Calculations on 4H-SiC (P63mc) with Pb on 1.56% of the Si sites (7.6×10²⁰ cm⁻³) (periodic array of neutral dopants, site beside 4 C (hexagonal), at the undoped r2SCAN lattice, site symmetry 3m, no spin-orbit coupling) with HSE06 on r²SCAN geometries (remark: not checked against measurements; another form is close in energy, and other methods may prefer it) yield a conduction band velocity renormalization v/v_undoped at the nominal Fermi level for one electron per dopant (corrected for Brillouin-zone folding) of 1.01, a retained spectral weight (unfolded conduction band, at the level for 1 electron/dopant) of 96 %, a lead admixture in the conduction band at the level reached if each dopant gave one electron of 1.0 % and a fraction of the conduction band on the replaced host atom prior to doping, at the filling level for one electron per dopant of 1.1 %.
With r2SCAN meta-GGA, we obtain for InAs (space group F-43m) doped with 5.6×10²⁰ cm⁻³ Hf occupying 3.12% of the In sublattice (periodically repeated neutral impurity, at the pure host's r2SCAN+rVV10 lattice constants, SOC not included) (remark: not checked against measurements; dopant states pin the Fermi level, so the carrier count is an estimate) a band velocity relative to the undoped band's (corrected for the array's band folding, conduction band, at the level that 0.5 electrons per dopant would reach) of 0.79, a spectral weight kept by the unfolded band (conduction band, at the level that 0.5 electrons per dopant would reach) of 79 %, a share of the band on Hf (conduction band, at the level that 0.5 electrons per dopant would reach) of 5.8 % and a share of the band on the replaced atom before doping (conduction band, at the level that 0.5 electrons per dopant would reach) of 1.9 %.
With r2SCAN meta-GGA, we obtain for hafnium-doped α-Ga₂O₃ (R-3c), 6.25% Ga-site substitution, 2.6×10²¹ cm⁻³ (without spin-orbit coupling, periodic arrangement of neutral dopant atoms, undoped bulk r2SCAN cell dimensions) (remark: not checked against measurements) a band velocity at EF normalised to the undoped value after correction for band folding by the dopant array of 0.92, a Bloch character of the unfolded band at the Fermi energy of 89 %, a projection of the band onto Hf atoms at the Fermi surface of 5.3 % and a band weight on replaced host atom (undoped, at FS) of 3.2 %.
With HSE06 on r²SCAN geometries, we obtain for ZnSe (space group F-43m) doped with 6.9×10²⁰ cm⁻³ Br occupying 3.12% of the Se sublattice (without spin-orbit coupling, periodic arrangement of neutral dopant atoms, undoped bulk r2SCAN cell dimensions) (remark: not checked against measurements) a band velocity at EF normalised to the undoped value after correction for band folding by the dopant array of 1, a Bloch character of the unfolded band at the Fermi energy of 97 %, a projection of the band onto Br atoms at the Fermi surface of 2.0 % and a band weight on replaced host atom (undoped, at FS) of 1.8 %.
Calculations on CdTe (F-43m) with Cl on 1.56% of the Te sites (2.3×10²⁰ cm⁻³) (periodic array of neutral dopants, at the undoped r2SCAN+rVV10 lattice, no spin-orbit coupling) with TASK on r²SCAN geometries (remark: not checked against measurements) yield a band velocity at EF normalised to the undoped value after correction for band folding by the dopant array of 0.96, a Bloch character of the unfolded band at the Fermi energy of 84 %, a projection of the band onto Cl atoms at the Fermi surface of 1.5 % and a band weight on replaced host atom (undoped, at FS) of 0.8 %.
Calculations on Re-doped 2H-MoSe₂ (P63/mmc) with 4.17% of Mo sites substituted (6.7×10²⁰ cm⁻³) (ordered uncharged dopants in a bulk layered crystal, r2SCAN+rVV10-optimized lattice of the undoped material, spin-orbit effects ignored) with LAK on r²SCAN+rVV10 geometries (remark: not checked against measurements) yield a band velocity at EF normalised to the undoped value after correction for band folding by the dopant array of 0.99, a Bloch character of the unfolded band at the Fermi energy of 92 %, a projection of the band onto Re atoms at the Fermi surface of 3.8 % and a band weight on replaced host atom (undoped, at FS) of 3.1 %.
Calculations on InSb (space group F-43m) doped with 4.5×10²⁰ cm⁻³ P occupying 3.12% of the Sb sublattice (periodically repeated neutral impurity, at the pure host's r2SCAN+rVV10 lattice constants, SOC not included) with LAK on r²SCAN geometries (remark: not checked against measurements) yield a conduction band velocity renormalization v/v_undoped at the nominal Fermi level for one electron per dopant (corrected for Brillouin-zone folding) of 0.98, a retained spectral weight (unfolded conduction band, at the level for 1 electron/dopant) of 98 %, a phosphorus admixture in the conduction band at the level reached if each dopant gave one electron of 2.5 % and a fraction of the conduction band on the replaced host atom prior to doping, at the filling level for one electron per dopant of 1.5 %.
With LAK on r²SCAN geometries, we obtain for CdTe (F-43m) with Sb on 3.12% of the Te sites (4.5×10²⁰ cm⁻³) (periodic array of neutral dopants, at the undoped r2SCAN+rVV10 lattice, no spin-orbit coupling) (remark: not checked against measurements; the mass is rough, as the band is strongly mixed) a band velocity at EF normalised to the undoped value after correction for band folding by the dopant array of 0.98.
With TASK on r²SCAN geometries, we obtain for GaN (space group P63mc) with 1.39% Sn occupancy of the N sites (6.1×10²⁰ Sn atoms per cm³) (without spin-orbit coupling, periodic arrangement of neutral dopant atoms, undoped bulk r2SCAN cell dimensions) (remark: not checked against measurements) a band velocity relative to the undoped band's, corrected for the dopant array's band folding, valence band, at the level one hole per dopant would reach of 0.97, a retained spectral weight of the unfolded valence band at the energy corresponding to one hole per dopant of 72 %, a Sn share of the valence band at the Fermi level for one hole per dopant of 0.2 % and an original-atom share of the valence band before doping at the one-hole-per-dopant level of 1.1 %.
Calculations on BAs (space group F-43m) doped with 5.7×10²⁰ cm⁻³ Be occupying 1.56% of the B sublattice (without spin-orbit coupling, periodic arrangement of neutral dopant atoms, undoped bulk r2SCAN cell dimensions) with r2SCAN meta-GGA (remark: not checked against measurements) yield a band velocity at EF normalised to the undoped value after correction for band folding by the dopant array of 0.98, a Bloch character of the unfolded band at the Fermi energy of 94 %, a projection of the band onto Be atoms at the Fermi surface of 1.9 % and a band weight on replaced host atom (undoped, at FS) of 0.7 %.
Calculations on Si₃Ge (P-4m2) doped with thallium to 7.5×10²⁰ cm⁻³ (6.25% of the germanium sites) (ordered alloy, periodically repeated neutral dopants, lattice constants fixed at the undoped r2SCAN values, no SOC) with HSE06 on r²SCAN geometries (remark: not checked against measurements) yield a band velocity at EF normalised to the undoped value after correction for band folding by the dopant array of 0.99, a Bloch character of the unfolded band at the Fermi energy of 71 %, a projection of the band onto Tl atoms at the Fermi surface of 9.7 % and a band weight on replaced host atom (undoped, at FS) of 2.1 %.
Calculations on Si-doped GaAlAs₂ (P-4m2, 1.4×10²¹ cm⁻³, 6.25% of As sites substituted) (ordered alloy, periodically repeated neutral dopants, lattice constants fixed at the undoped r2SCAN values, no SOC) with LAK on r²SCAN geometries (remark: not checked against measurements) yield a band velocity at EF normalised to the undoped value after correction for band folding by the dopant array of 1.02, a Bloch character of the unfolded band at the Fermi energy of 72 %, a projection of the band onto Si atoms at the Fermi surface of 12 % and a band weight on replaced host atom (undoped, at FS) of 4.7 %.
Calculations on 2H-WSe₂ (P63/mmc) doped on the Se site to Te/(Te + Se) = 6.25% (2.0×10²¹ cm⁻³) (ordered uncharged dopants in a bulk layered crystal, r2SCAN+rVV10-optimized lattice of the undoped material, spin-orbit effects ignored) with LAK on r²SCAN+rVV10 geometries (remark: not checked against measurements) yield a conduction band velocity renormalization v/v_undoped at the nominal Fermi level for one electron per dopant (corrected for Brillouin-zone folding) of 1.07, a retained spectral weight (unfolded conduction band, at the level for 1 electron/dopant) of 96 %, a tellurium admixture in the conduction band at the level reached if each dopant gave one electron of 3.5 % and a fraction of the conduction band on the replaced host atom prior to doping, at the filling level for one electron per dopant of 2.3 %.
With r2SCAN meta-GGA, we obtain for GaN:As (P63mc, [As] = 1.2×10²¹ cm⁻³, 2.78% of N sites) (without spin-orbit coupling, periodic arrangement of neutral dopant atoms, undoped bulk r2SCAN cell dimensions) (remark: not checked against measurements) a conduction band velocity renormalization v/v_undoped at the nominal Fermi level for one electron per dopant (corrected for Brillouin-zone folding) of 0.99, a retained spectral weight (unfolded conduction band, at the level for 1 electron/dopant) of 94 %, an arsenic admixture in the conduction band at the level reached if each dopant gave one electron of 0.8 % and a fraction of the conduction band on the replaced host atom prior to doping, at the filling level for one electron per dopant of 1.8 %.